## trigonal SrFeCr2O8 (P-3m1)
HSE06 results
electronic density of states near the Fermi level (within about 0.4 eV): 0.198 states/eV per atom
near-EF spin polarization: -100 %
largest local spin magnetic moment μ_spin: 4.011 μ_B

## orthorhombic TiNb5 (Cmmm)
HSE06 results
electronic density of states near the Fermi level (within about 0.2 eV): 1.168 states/eV per atom

## TiSi2-type RuAl2
LDA results
remark: doubtful: it includes the strain energy of another functional's geometry
heat of formation: -0.69 eV atom⁻¹

## La6Al2O (Fm-3m), neutral Al vacancy, 36-atom cell, from the pure elements
r²SCAN+SOC results
remark: doubtful: it includes the strain energy of another functional's geometry
formation enthalpy: 2.73 eV

## Ti2Al (P-62m), (10-10) surface, 8.7 Å film
MEAM (force field) results
surface energy: 1.90 J m⁻²

## La3BiO6 (R-3), Br substituting for O (site 2 of 2), 1 in 24
r²SCAN+D3(BJ) results
remark: doubtful: it includes the strain energy of another functional's geometry
substitutional energy: 2.32 eV

## trigonal NaBa2Ta3O9 (P-3m1), neutral tantalum vacancy defect (Vac_Ta) (site 1 of 2), vs. pure elements, 30 atoms/cell
rev-vdW-DF2 results
remark: doubtful: it includes the strain energy of another functional's geometry
formation enthalpy: 5.65 eV

## tetragonal Mn2Hg5 (P4/mbm), (100) slab, 9.7 Å thin film
LDA results
electron work function: 3.23 eV

## YInO3 (Pnma), (100) surface, 8.7 Å film
PBEsol results
surface energy: 1.31 J m⁻²

## YPd5Si (P4/mmm), Cu substituting for Pd (12-fold site), 1 in 20
r²SCAN results
electronic density of states near the Fermi level (within about 0.4 eV): 0.182 states/eV per atom

## orthorhombic Ni2CuAl (Pmmm), (110) slab, 4.1 Å thin film
r²SCAN results
electronic density of states near the Fermi level (within about 0.2 eV): 0.599 states/eV per atom

## monoclinic CoNiB2 (C2/m)
PET-OMat-S (machine-learned potential) results
B0: 274 GPa

## MgCo (Fd-3m), neutral Co-on-Mg antisite, 24-atom cell
HSE06 results
net spin magnetization integrated over the cell: 24.95 μ_B
largest local spin magnetic moment μ_spin: 2.179 μ_B

## monoclinic BaCuSn (C2/m), (110) slab, 8.3 Å thin film
HSE06 results
remark: doubtful: it includes the strain energy of another functional's geometry
surface energy: 0.70 J m⁻²

## tetragonal ScHfP2 (I4_1/amd), zirconium incorporated on the hafnium sublattice (Zr_Hf), 1 out of 8
HSE06 results
electronic density of states near the Fermi level (within about 0.4 eV): 0.267 states/eV per atom

## Ag2SiSe3 (Cmc21), (100) surface, 12.0 Å film
PBEsol results
E_vac − E_CBM: 4.19 eV

## tetragonal Ta3Ru2Al (P4/mmm)
PBEsol results
second-order elastic constant C33: 255.8 GPa
second-order elastic constant C44: 84.81 GPa
VRH Poisson's ratio: 0.318
polycrystalline P-wave velocity: 4.840 km/s
transverse sound velocity vt of the polycrystalline aggregate: 2.498 km/s
Debye temperature ΘD from the average sound velocity: 330.6 K

## Hf2Ni2AlAs (I-42d)
r²SCAN results
atomic volume: 16.7 Å^3/atom

## trigonal Sc6PdSi2 (P31m), bismuth incorporated on the silicon sublattice (Bi_Si), 1 out of 6
r²SCAN results
remark: doubtful: the cells may differ in a second way, such as a distortion that only some of them made, so their differences needn't come from the stated change
electronic density of states near the Fermi level (within about 0.4 eV): 1.089 states/eV per atom

## Nb5W4Al (P4/mmm), neutral W vacancy (14-fold site), 40-atom cell
PBEsol results
electronic density of states near the Fermi level (within about 0.4 eV): 0.712 states/eV per atom

## tetragonal CaMgCu (P4/nmm), (100) slab, 12.7 Å thin film
r²SCAN+D3(BJ) results
electron work function: 3.24 eV

## SiP (silicon phosphide), neutral silicon vacancy defect (Vac_Si) in a sheet, 64-atom supercell
r²SCAN results
electron work function: 5.79 eV

## tetragonal Pb3Sn2SeTe4 (I4/mmm), (100) slab, 8.9 Å thin film
r²SCAN results
valence band maximum below the vacuum level: 4.60 eV

## rhombohedral Ba3Fe2O8 (R-3m)
PBEsol+DMFT results
calculated E_gap: 0.00 eV

## Mn3Al2B2 (Cmmm), (100) surface, 7.1 Å film
r²SCAN results
electronic density of states near the Fermi level (within about 0.2 eV): 0.408 states/eV per atom
near-EF spin polarization: -5.12 %
largest local spin magnetic moment μ_spin: 3.997 μ_B

## CaPdCd (Pnma), (010) surface, 8.6 Å film
PBEsol results
calculated E_gap: 0.00 eV

## hexagonal palladium silicide, manganese incorporated on the silicon sublattice (Mn_Si) (site 1 of 2), doped with 16.7% manganese
r²SCAN results
length of lattice vector a: 6.449 angstrom
unit-cell parameter c: 3.613 angstrom
average bond length at the dopant site (9 nearest neighbors): 2.585 angstrom
relative variation of the volume per atom: 2.498 %

## monoclinic Al7As6Sb (Cm), zinc incorporated on the aluminum sublattice (Zn_Al) (site 5 of 7), 1 out of 21
r²SCAN results
length of lattice vector a: 13.52 angstrom
unit-cell parameter b: 4.012 angstrom
unit-cell parameter c: 12.29 angstrom
average bond length at the dopant site (4 nearest neighbors): 2.466 angstrom
relative variation of the volume per atom: -0.226 %

## tetragonal HfZr2Cu (P4/mmm), (110) slab, 6.7 Å thin film
HISS results
remark: doubtful: it includes the strain energy of another functional's geometry
surface energy: 1.83 J m⁻²

## MnRh3Zn4 (P4/mmm), neutral Mn vacancy, 32-atom cell, from the pure elements
r²SCAN results
formation enthalpy: 0.79 eV

## Bi2O2Te (I4/mmm), Sb substituting for Bi, 10% Sb
HISS+SOC results
remark: doubtful: this method may have relaxed the cell to another structure than the given one
calculated largest spacing between adjacent energy levels near the Fermi level: 0.701 eV
calculated HOMO-LUMO energy gap ΔEHL: 0.701 eV

## CdZnO2 (Cmc21), (010) surface, 19.0 Å film
HSEsol results
remark: doubtful: this k-mesh is coarse for a metal
E_vac − E_CBM: 5.05 eV